First-principles data

We ran Stillinger-Weber (force field) on Cd3HgSTe3 (space group R3m, rhombohedral) and found that its lowest optical phonon at the zone centre (negative if imaginary) is 33.71 cm⁻¹. We ran SevenNet-0 (machine-learned potential) on Bi2MgN (space group P63/mmc, hexagonal) and found that its lowest optical phonon at the zone centre (negative if imaginary) is -349.6 cm⁻¹. We ran MACE-MPA-0 (machine-learned potential) on BeCdMg4S6 (space group P2/m, monoclinic) and found that its lowest optical phonon at the zone centre (negative if imaginary) is -301.5 cm⁻¹. When Ga2Cu2La (space group P4/nmm, tetragonal) is calculated with DFT (PBEsol), the lowest optical phonon at the zone centre (negative if imaginary) is 42.67 cm⁻¹. When Ta3Hf2Si4 (space group P21/c, monoclinic) is calculated with PET-OMat-S (machine-learned potential), the lowest optical phonon at the zone centre (negative if imaginary) is 95.61 cm⁻¹. We ran DFT (PBEsol) on CoIrOs4Si2 (space group P-4m2, tetragonal) and found that its lowest optical phonon at the zone centre (negative if imaginary) is 47.14 cm⁻¹. When TiCoIrPt (space group P4222) is calculated with PET-OMat-S (machine-learned potential), the lowest optical phonon at the zone centre (negative if imaginary) is -104.7 cm⁻¹. We ran r2SCAN meta-GGA on a sheet of Cs2O and found that its lowest optical phonon at the zone centre (negative if imaginary) is 50.91 cm⁻¹. We ran HSE06+D3 on CO2-III (at 4 GPa) and found that its lowest optical phonon at the zone centre (negative if imaginary) is 88.90 cm⁻¹. We ran DFT (PBEsol) on NiHfSi3 (space group P2/m, monoclinic) and found that its lowest optical phonon at the zone centre (negative if imaginary) is 61.13 cm⁻¹. When Ba2CoNaN (space group P4/mmm) is calculated with DFT (PBEsol), the lowest optical phonon at the zone centre (negative if imaginary) is 24.35 cm⁻¹. When NiMgGe2 (space group Cmcm, orthorhombic) is calculated with DFT (PBEsol), the lowest optical phonon at the zone centre (negative if imaginary) is 45.81 cm⁻¹. When SnSr3H2 (space group Cmcm, orthorhombic) is calculated with PET-OMat-S (machine-learned potential), the lowest optical phonon at the zone centre (negative if imaginary) is 45.46 cm⁻¹. When Ti3SbTe6 (space group R-3) is calculated with PET-OMat-S (machine-learned potential), the lowest optical phonon at the zone centre (negative if imaginary) is 27.37 cm⁻¹. We ran MACE-MPA-0 (machine-learned potential) on InVO3 (space group P63/mmc, hexagonal) and found that its lowest optical phonon at the zone centre (negative if imaginary) is -156.0 cm⁻¹. When Ga3Pd2RhSc3 (space group P-62m, hexagonal) is calculated with PET-OMAD-S (machine-learned potential), the lowest optical phonon at the zone centre (negative if imaginary) is 98.93 cm⁻¹. We ran PET-OMAD-S (machine-learned potential) on InCdPdPt (space group Pmmm, orthorhombic) and found that its lowest optical phonon at the zone centre (negative if imaginary) is 86.30 cm⁻¹. We ran PET-OMat-S (machine-learned potential) on GaNiAgSc (space group P-3m1, trigonal) and found that its lowest optical phonon at the zone centre (negative if imaginary) is 75.58 cm⁻¹. We ran SevenNet-l3i5 (machine-learned potential) on Au3AgPb4 (space group R3m) and found that its lowest optical phonon at the zone centre (negative if imaginary) is -28.44 cm⁻¹. We ran MACE-MPA-0 (machine-learned potential) on Pb2HfTiO6 (space group P4/mmm) and found that its lowest optical phonon at the zone centre (negative if imaginary) is -200.6 cm⁻¹. When MoLiRbO4 (space group P63, hexagonal) is calculated with DFT (PBEsol), the lowest optical phonon at the zone centre (negative if imaginary) is 28.85 cm⁻¹, the mean electronic relative permittivity is 2.691, the long-wavelength refractive index (mean over directions) is 1.641 and the birefringence (extraordinary less ordinary index) is 0.003. When GaInY4N2 (space group P-6m2, hexagonal) is calculated with DFT (PBEsol), the lowest optical phonon at the zone centre (negative if imaginary) is 53.89 cm⁻¹. When Co2TaB4 (space group Immm, orthorhombic) is calculated with SevenNet-0 (machine-learned potential), the lowest optical phonon at the zone centre (negative if imaginary) is 93.67 cm⁻¹. When Si3C2Ge (space group Cm) is calculated with SevenNet-l3i5 (machine-learned potential), the lowest optical phonon at the zone centre (negative if imaginary) is 70.63 cm⁻¹.